Sr3LaBi4Cu2O12 (space group P1) was studied in r2SCAN+U+rVV10, where its occupation n_6p per Bi atom equals 1.7, its centre of gravity of the occupied Bi 6p states with respect to the Fermi energy equals -5.24 eV, its occupation n_3d per Cu atom equals 9.2, its centre of gravity of the occupied Cu 3d states with respect to the Fermi energy equals -4.84 eV, its occupation n_2p per O atom equals 5.0 and its centre of gravity of the occupied O 2p states with respect to the Fermi energy equals -4.35 eV.
Mn3Ti3S8 (space group R-3m) was studied in r²SCAN, where its occupation n_3d per Mn atom equals 5.3, its centre of gravity of the occupied Mn 3d states with respect to the Fermi energy equals -3.32 eV, its occupation n_3d per Ti atom equals 2.6, its centre of gravity of the occupied Ti 3d states with respect to the Fermi energy equals -3.16 eV, its occupation n_3p per S atom equals 4.9 and its centre of gravity of the occupied S 3p states with respect to the Fermi energy equals -3.89 eV.
Within r²SCAN, Tb3Si2S8I (space group C2/c) is found to have an occupation n_5d per Tb atom of 1.7, an occupation n_3p per Si atom of 2.2, an occupation n_3p per S atom of 4.7, a mean energy of the filled sulfur 3p states measured from the valence band edge of -2.40 eV, an occupation n_5p per I atom of 5.3 and a mean energy of the filled iodine 5p states measured from the valence band edge of -1.17 eV.
NaLaRu2O8 (space group P1) was studied in r²SCAN, where its occupation n_2p per O atom equals 4.7 and its mean energy of the filled oxygen 2p states measured from the valence band edge equals -3.53 eV.
Within r2SCAN+rVV10, InSiSe3 (space group C2/m) is found to have an occupation n_5s per In atom of 1.1, a mean energy of the filled indium 5s states measured from the valence band edge of -5.41 eV, an occupation n_5p per In atom of 1.6, an occupation n_3p per Si atom of 2.3, an occupation n_4p per Se atom of 4.4 and a mean energy of the filled selenium 4p states measured from the valence band edge of -3.03 eV.
Co9Ge4B2 (space group I-42m) was studied in r²SCAN, where its occupation n_2p per B atom equals 2.7 and its centre of gravity of the occupied B 2p states with respect to the Fermi energy equals -5.11 eV.
C11H11N9O3 (space group P-1) was studied in r2SCAN+rVV10, where its occupation n_2p per C atom equals 2.4, its mean energy of the filled carbon 2p states measured from the valence band edge equals -5.64 eV, its occupation n_1s per H atom equals 0.6, its mean energy of the filled hydrogen 1s states measured from the valence band edge equals -6.34 eV, its occupation n_2p per O atom equals 4.7 and its mean energy of the filled oxygen 2p states measured from the valence band edge equals -2.89 eV.
K3LiMn2Cl9 (space group P-3m1) was studied in r2SCAN+U, where its occupation n_3p per K atom equals 6.0, its centre of gravity of the occupied K 3p states with respect to the Fermi energy equals -12.52 eV, its occupation n_3d per Mn atom equals 5.1, its centre of gravity of the occupied Mn 3d states with respect to the Fermi energy equals -3.72 eV, its occupation n_3p per Cl atom equals 5.7 and its centre of gravity of the occupied Cl 3p states with respect to the Fermi energy equals -2.36 eV.
Within r²SCAN, Ce2HTe2F (space group P-6m2) is found to have an occupation n_5d per Ce atom of 1.7, a mean energy of the filled cerium 5d states measured from the valence band edge of -3.56 eV, an occupation n_4f per Ce atom of 1.2, a mean energy of the filled cerium 4f states measured from the valence band edge of -0.50 eV, an occupation n_1s per H atom of 1.2 and a mean energy of the filled hydrogen 1s states measured from the valence band edge of -3.20 eV.
RbHgPd2F8 (space group P-1) was studied in r²SCAN, where its occupation n_2p per F atom equals 5.6 and its mean energy of the filled fluorine 2p states measured from the valence band edge equals -3.91 eV.
Within r²SCAN, Y2Ru2In3 (space group C2/m) is found to have an occupation n_5p per In atom of 2.1 and a centre of gravity of the occupied In 5p states with respect to the Fermi energy of -2.81 eV.
C11H8FN3O (space group Pc) was studied in r2SCAN+rVV10, where its occupation n_2p per N atom equals 3.4, its mean energy of the filled nitrogen 2p states measured from the valence band edge equals -4.82 eV, its occupation n_2p per F atom equals 5.3 and its mean energy of the filled fluorine 2p states measured from the valence band edge equals -6.09 eV.
Within r2SCAN+U, Ca9Y3Co4O24 (space group P1) is found to have an occupation n_4d per Y atom of 1.2, a mean energy of the filled yttrium 4d states measured from the valence band edge of -2.55 eV, an occupation n_3d per Co atom of 6.8, a mean energy of the filled cobalt 3d states measured from the valence band edge of -4.64 eV, an occupation n_2p per O atom of 5.0 and a mean energy of the filled oxygen 2p states measured from the valence band edge of -2.08 eV.
CaNiGe3 (space group I4mm) was studied in r²SCAN, where its occupation n_3d per Ni atom equals 8.9, its centre of gravity of the occupied Ni 3d states with respect to the Fermi energy equals -2.44 eV, its occupation n_4s per Ge atom equals 1.6, its centre of gravity of the occupied Ge 4s states with respect to the Fermi energy equals -8.57 eV, its occupation n_4p per Ge atom equals 2.9 and its centre of gravity of the occupied Ge 4p states with respect to the Fermi energy equals -3.61 eV.
SrLaCuS3 (space group Cmcm) was studied in r²SCAN, where its occupation n_5d per La atom equals 1.9, its occupation n_4f per La atom equals 0.2, its mean energy of the filled lanthanum 4f states measured from the valence band edge equals -1.49 eV, its occupation n_3d per Cu atom equals 9.7, its mean energy of the filled copper 3d states measured from the valence band edge equals -1.59 eV and its occupation n_3p per S atom equals 5.0.
Within r2SCAN+rVV10, C11H13NO (space group P21) is found to have an occupation n_2p per N atom of 3.5 and a mean energy of the filled nitrogen 2p states measured from the valence band edge of -6.12 eV.